Computed values

crystal & method & remark & step-down rate per path via exchange with a step-edge atom at 25 °C [s⁻¹] & step-down rate per path via exchange with a step-edge atom at 100 °C [s⁻¹] & step-down rate per path via exchange with a step-edge atom at 250 °C [s⁻¹] & step-down rate per path via exchange with a step-edge atom at 400 °C [s⁻¹] \\
\hline
single Ir adatom at a B-type step on Ir(111) with 50% In in the edge row, at every other site & transition-state theory on RPBE with r²SCAN+rVV10's prefactor & the same calculation in r2SCAN+rVV10 missed its lab check on barriers; the adatom is metastable, as it's lower once it enters or rearranges the surface; the added element's arrangement is assumed; the prefactor is assumed, and may be tenfold off & 5.2e+06 & 6.9e+07 & 1.3e+09 & 6.9e+09 \\
one adsorbed Rh atom at an A-type step (square microfacet) of Rh(111) with an alternating Rh–Ge step edge & transition-state theory on PBEsol & the same calculation in r2SCAN+rVV10 missed its lab check on barriers; the adatom is metastable, as it's lower once it enters or rearranges the surface; the added element's arrangement is assumed; the prefactor is assumed, and may be tenfold off; only a scale, as the barrier is under 3 kT & 1.3e+11 & 2.2e+11 & 4.1e+11 & 5.7e+11 \\